## Si–N bond cleavage in the silicon nitride cluster model Si(NH₂)₂(OH)-N(SiH₃)₂ by HF with H₃PO₄ in aqueous solution, extra explicit H2O: 3, etchant: 1 mol/L, preassociated, mechanism: associative
r²SCAN-D4/SMD//B3LYP-D4 results
remark: this method missed its lab check
free energy of the seventh TS referenced to infinitely separated reactants (Si–N breaks) at 25 °C: -56.9 kJ/mol
G_rel of the product complex (25 °C, reference: infinitely separated reactants): -113.8 kJ/mol

## amorphous ternary oxide containing gallium and zinc in a mole ratio of 5 to 1, O atom (bonded to 3 Ga; 2.77 Å from the defect) at interstitial H (charge -1; as H on metal; nearest metals Ga at 1.6 Å, Ga at 1.7 Å, Ga at 2.8 Å, Ga at 3.0 Å and Ga at 3.1 Å)
r²SCAN results
remark: such values missed their lab check; a learned potential made the glass; usually not the lowest form at this charge
C_Q (e²qQ/h) of ¹⁷O: 2.43 MHz
EFG tensor asymmetry: 0.74

## zinc-blende SiGe [F-43m], Se on Si's site, an ordered alloy, charge +1, spin 1/2, about Td symmetry, nucleus: Ge with 4 Si at 2.40 Å, 7.69 Å from the atom with the most spin, mean of 12 alike
PBEsol on HSE06 geometries results
Voronoi atomic spin population ρ: 0.004 electrons

## amorphous ternary oxide containing gallium and zinc in a mole ratio of 1 to 1, O atom (bonded to 3 Ga; 3.00 Å from the defect) at an O vacancy holding one H (charge -1; as H on metal; the missing O was bonded to 2 Ga and 1 Zn; nearest metals Ga at 1.8 Å, Ga at 1.8 Å, Zn at 2.4 Å, Zn at 3.0 Å and Zn at 3.3 Å)
r²SCAN results
remark: such values missed their lab check; a learned potential made the glass; metals trap two of the electrons
C_Q (e²qQ/h) of ¹⁷O: 5.50 MHz
EFG tensor asymmetry: 0.09

## tetragonal (P42/nmc) Hf₀.₅Zr₀.₅O₂:Ba with Ba at a cation-site fraction of 3.12% and compensating V_O at an O-site fraction of 1.56%, Zr₁₆Hf₁₅BaO₆₃ SQS supercell, one configuration, matched to the polar phase's (111) plane at -2% biaxial strain, own lowest-energy orientation
HSE06 on r²SCAN+rVV10 geometries results
remark: not checked against measurements; the tetragonal cell is distorted, and is tetragonal only on average
computed band gap (counting any defect levels): 5.64 eV

## bixbyite In₂O₃ exposing an adsorbate-free (111) plane, F atom (in F3Si; bonded to Si; one of 3 alike) of reacted SiF4 (split into F3Si (on O) and F (on In)), areal coverage of 0.56 per square nanometer
HSE06 ΔSCF on r²SCAN+rVV10 geometries results
remark: its lab check passed, but had no case like this; other products may be lower
BE(F 1s) relative to E_vac of the surface prior to adsorption (single-line experimental calibration): 692.18 eV

## decomposition of SiI₃CH₃* to SiI₂CH₃* and I* on the Sc/Si-terminated (010) surface of ScSi indexed with c < a < b
rev-vdW-DF2 results
remark: it probably has a faster way to split; an earlier saddle may be higher; a reactant or product has no intact minimum
TS Si···I distance (bond cleavage): 3.85 Å
ν‡ (magnitude of the imaginary frequency, fixed slab): 21 cm-1
Q_ads^TS (Bader, net): -1.46 e

## elemental silicon (Si), complex formed by a substitutional B impurity and a substitutional Se impurity, net magnetization 0 μB (q = +1), 1 μB (q = 0)
HISS results
remark: this method missed its lab check
(0/+) charge transition level above the VBM: 1.17 eV
donor ionization energy (0/+): 0.25 eV

## amorphous In-Ga oxide (In:Ga = 3:1), O atom (neighbours Ga at 2.02 Å (which has 5 O), In at 2.08 Å (6 O), In at 2.14 Å (6 O), In at 2.64 Å (6 O)), defect-free, quenched sample 5, 1 eV broadening, energy scale calibrated to ZnO's measured peak
r²SCAN with half a core hole results
remark: such values missed their lab check; a learned potential made the glass
rising-edge energy at 0.25 Mb in the O K-edge absorption spectrum: 531.21 eV
E_centroid (O K-edge XAS, 528–548 eV): 538.75 eV
O K-edge NEXAFS peak position (1st of 3): 533.7 eV
position of the 2nd of 3 oxygen K-edge absorption peaks: 537.2 eV
oxygen K-edge NEXAFS peak position (3rd peak out of 3): 540.8 eV

## amorphous In-Ga-Zn-O (In:Ga:Zn = 1:2:1), O atom (bonded to 2 Ga and 1 Zn; 3.43 Å from the defect) at an O vacancy (charge 0; the missing O was bonded to 2 Ga and 1 Zn; nearest metals Ga at 1.6 Å, Ga at 1.9 Å, Zn at 2.6 Å, Ga at 3.0 Å and Ga at 3.1 Å)
r²SCAN results
remark: not checked against measurements; a learned potential made the glass; with the core hole its sign may differ
O 1s binding energy shift without final-state effects, relative to the O average in the defect-free film: 0.36 eV
initial-state contribution to the O 1s binding energy shift, referenced to the same atom with no defect present: 0.10 eV

## PtAl2 [Fm-3m], Y migration by the vacancy mechanism, on Al's site, paired with a vacancy of Al
r²SCAN results
remark: not checked against measurements; activation energies built on it missed their lab check
migration barrier in all three dimensions: 1.12 eV
highest saddle-point energy for solute jumps, relative to the most stable solute–vacancy pair: 0.07 eV

## bare Ir(111) surface, ordered monolayer of the carboxylic acid C9H18O2 (R-COOH → RCOO* + ½ H2, R = octyl), areal density 4.49 nm⁻², 2-molecule supercell
BEEF-vdW on rev-vdW-DF2 geometries results
remark: this kind of calculation missed its lab check; such changes were mostly too negative
work function change upon coating: -1.99 eV

## tetragonal (P42/nmc) Hf₀.₇₅Zr₀.₂₅O₂:Mg with Mg at a cation-site fraction of 6.25% and compensating V_O at an O-site fraction of 3.12%, zero external stress, random alloy modelled by one Hf₂₃Zr₇Mg₂O₆₂ SQS
r²SCAN results
remark: the same calculation in r2SCAN+rVV10 missed its lab check; the tetragonal cell is distorted, and is tetragonal only on average
energy difference from the polar Pca2_1 phase, E − E(Pca2_1): 8.5 meV per formula unit

## Al(CH₃CH(CH₂)CH₃)3F* + IrF₅* → Al(CH₃CH(CH₂)CH₃)2F* + Ir(CH₃CH(CH₂)CH₃)F₅* on the Al/Ir-terminated IrAl(110) surface
harmonic transition-state theory on r²SCAN+rVV10//rev-vdW-DF2 results
remark: the same calculation in rev-vdW-DF2 missed its lab check on barriers; a bond is so stretched that an adsorbate may be little more than its pieces; the barrier may be far too high, as the path may not begin at the reactant's lowest pose; the path may not begin at the reactant's pose; only an estimate, as no saddle converged
log10 of the forward rate constant in site⁻¹ s⁻¹ at 200 °C and unit coverages: 4.0
log10 of the forward rate constant in site⁻¹ s⁻¹ at 300 °C and unit coverages: 5.5
log10 of the forward rate constant in site⁻¹ s⁻¹ at 400 °C and unit coverages: 6.5
log10(k_rev/s⁻¹) at 300 °C, per site at unit coverages: -4.0

## thermal ALD of MoSi2 on Mo/Si-terminated tetragonal MoSi2(110) from MoI4, then Si2Cl6, then H2, doses: 10 Pa for 2 s then 100 Pa for 10 s then 100 Pa for 10 s, with 5 s purges
a mean-field microkinetic model on RPBE//rev-vdW-DF2 (worse than guessing on published processes) results
remark: this model missed its lab check; growth from the precursor alone may be false; some by-products' volatility is assumed
lower bound of the atomic layer deposition temperature window, scanned over 50–400 °C: 200 °C
highest temperature of the ALD window, scanned from 50 to 400 °C: 300 °C

## the gas-phase ligand exchange Nb(N(CH3)2)5 + Si2H6 → NbH(N(CH3)2)4 + CH3N(CH3)SiH2SiH3
transition-state theory with Eckart tunneling on ωB97M-V//ωB97X-D3(BJ) results
remark: not checked against measurements
log₁₀ reaction probability per collision (100 °C, high-pressure limit): -13.5
log₁₀ reaction probability per collision (200 °C, high-pressure limit): -12.1
log₁₀ reaction probability per collision (300 °C, high-pressure limit): -11.2
log₁₀ reaction probability per collision (400 °C, high-pressure limit): -10.6

## ordered Hf₀.₅Zr₀.₅O₂ [Pc, #7], Rh replacing Hf, polar orthorhombic phase, Hf and Zr in alternate (001) planes, charge -2, spin 1/2, about C1 symmetry, nucleus: Zr with 7 O at 1.96 to 2.29 Å, 3.49 Å from the atom with the most spin
HSE06 results
remark: not checked against measurements
CQ(⁹¹Zr): -42.7 MHz
asymmetry parameter of the electric-field-gradient (EFG) tensor: 0.89

## monoclinic HfO2 [P21/c], N on O's site next to N on O's site, on the O site with 4 Hf neighbours at a mean 2.20 Å and the O site with 4 Hf neighbours at a mean 2.20 Å, net spin 0 μB at charge 0 and 1 μB at charge -1, in a metastable form at charge 0
DD-r²SCAN results
remark: one charge is never the lowest (negative U); a lower electronic state was found; such values missed their lab check
photon energy of vertical emission on electron capture at charge 0, if radiative: 0.23 eV
E_opt (vertical), electron photoionization to the conduction band from charge -1: 5.87 eV

## clean Cu(100) surface, C atom (bonded to 3 H and C) of intact adsorbed EtSH, areal coverage of 0.99 per square nanometer
PBEsol ΔSCF on r²SCAN+rVV10 geometries results
remark: not checked against measurements; the hole is probably overscreened in this small cell
core-level C 1s binding-energy shift (relative to C bonded to 3 H and C in gaseous EtSH, after adding the adsorbate-free surface's work function): -0.75 eV

## an O vacancy near the interface of Al-doped HfO2/SiO2 on Si(001), 0.8 Å into the amorphous SiO2 from interface 2, the first interface of SiO2 with HfO2, total charge 0, reaction: Si-Si + HF → Si-F + H-Si
r²SCAN + harmonic transition-state theory results
remark: one path at one site in one model; may include a change elsewhere in the stack; only H's modes are counted, with one too many at the saddle; no tunnelling; not checked against measurements
forward kinetic isotope effect, kH/kD, at 125 °C: 1.3
forward kinetic isotope effect, kH/kD, at 400 °C: 1.1
factor by which the reverse reaction is faster with hydrogen than with deuterium at 125 °C: 0.8
factor by which the reverse reaction is faster with hydrogen than with deuterium at 400 °C: 0.9

## an extra Ti atom in amorphous LaAlO3, mean over cells' lowest sites
DD-PBE0 on r²SCAN geometries results
remark: not checked against measurements; a learned potential made the glass
(3+/4+) charge transition level above the VBM: 3.52 eV
(2+/3+) charge transition level above the VBM: 4.80 eV

## 5-atom Re cluster on the bare GaAs(110) surface
r²SCAN+rVV10 results
remark: this method missed its lab check; reactions weren't searched for, so a lower one may exist
energy of the surface-bond-breaking configuration relative to the lowest-energy intact configuration: -4.21 eV

## process FeH(CO)₃(g) + e⁻ → Fe(CO)₃(g) + H⁺(g) + 2e⁻
CCSD(T)//ωB97X-D3(BJ) results
remark: not checked against measurements; some of this molecule's thresholds have a large triples correction; spin-contaminated
reaction threshold energy from thermochemistry at 0 K: 16.31 eV

## cyclic CH₂CH₂CH₂CH₂CH₂CH₂ adsorbed on the Pt(111) surface
rev-vdW-DF2 results
remark: this method missed its lab check on binding energies
ΔG_ads (harmonic approximation, 200 °C, 10 Pa): 0.32 eV
ΔG_ads (harmonic approximation, 300 °C, 10 Pa): 0.55 eV
ΔG_ads (harmonic approximation, 400 °C, 10 Pa): 0.78 eV

## tungsten(IV) sulfide (WS₂), tungsten recoil atom, 2H polytype, 6-fold S-coordinated, 150-atom supercell at 0 K, r2SCAN+rVV10 lattice constants, recoil ~3° off a bond axis, pointing towards that neighbour, 3° from the nearest bond direction, 130° from the c axis, impact parameter 0.1 Å to the S atom 2.4 Å ahead
r²SCAN molecular dynamics results
remark: not checked against measurements
Ed (any lasting lattice damage): 26.0 eV
threshold displacement energy for Frenkel pair formation (not necessarily involving the struck atom): 26.0 eV

## the reaction CCHCHCC* → CCHCHC* + C* on Rh(100)
rev-vdW-DF2 results
transition-state C–C bond length for the bond being broken: 1.81 Å
ν‡ (magnitude of the imaginary frequency, fixed slab): 467 cm-1
Q_ads^TS (Bader, net): -1.00 e
ZPE difference between transition state and initial state: -0.05 eV

## interstitial H in amorphous In-Ga-Sn oxide (In:Ga:Sn = 4:1:1), Fermi level at the conduction band minimum, against ½H2
HSE06 (relaxed in HSE06) results
remark: a learned potential made the glass; not checked against measurements
SD over samples of the formation energy at the ground-state site, q = +1: 0.10 eV
sample-to-sample standard deviation of the defect formation energy at the lowest-energy site (q = -1, only hydride configurations counted at q = -1): 0.19 eV

## clean Pd(111) surface, O atom (bonded to C, and to Pd of the surface; accepting an H bond from O) of intact adsorbed acetylacetone (enol), areal coverage of 0.95 per square nanometer
r²SCAN ΔSCF on r²SCAN+rVV10 geometries results
remark: its lab check passed, but had no case like this
O 1s binding energy (referenced to the Fermi level, calibrated to one measured line): 530.29 eV

## carbon (C) [Fd3̄m, #227], interstitial C in the core of the full 60° dislocation, Burgers vector 1/2⟨110⟩, line along ⟨110⟩, glide plane (111), core structure: glide set, with a 5/7 ring and its core atoms paired along the line, one defect per 10.1 Å of line
HSE06 on r²SCAN geometries results
remark: not checked against measurements
charge transition level ε(0/-1) in the bulk, relative to the VBM: 4.22 eV

## β-ZrF₄(100) with one extra ZrF₄ unit, reaction Zr* + 4 F* + 2 HI(g) → ZrF2I2(g) + 2 HF(g) at the added Zr atom (originally bonded to 6 F), simulation cell with a 1.54 nm² cross-section parallel to the surface
r²SCAN+rVV10 results
remark: this method missed its lab check on which materials etch
overall reaction energy per atom removed: 2.64 eV

## ordered Ga₀.₂₅Al₀.₇₅P [P4̄3m, #215], Au replacing Al, atomically ordered alloy, growth limit most favourable to defect formation, gold and aluminum chemical potentials of 0 and -1.18 eV, respectively, measured from the elements
r²SCAN with HSE06 band edges results
remark: not checked against measurements
formation energy (charge +1, Fermi level at VBM): 1.65 eV
formation energy (charge 0, Fermi level at VBM): 2.00 eV
formation energy (charge -1, Fermi level at VBM): 3.04 eV
formation energy (charge -2, Fermi level at VBM): 4.54 eV
ΔHf (EF = E_VBM + Eg/2): 1.89 eV

## amorphous In-Ga oxide (In:Ga = 1:2), O atom (bonded to 1 In and 2 Ga; 2.26 Å from the defect) at interstitial H (charge -1; as a hydroxyl; nearest metals Ga at 2.4 Å, In at 2.8 Å, Ga at 2.9 Å, Ga at 3.1 Å and Ga at 3.4 Å)
LAK on r²SCAN geometries results
remark: such values missed their lab check; a learned potential made the glass; metals trap two of the electrons, and in HSE06 such forms are almost never as stable as charge +1
C_Q (e²qQ/h) of ¹⁷O: 4.92 MHz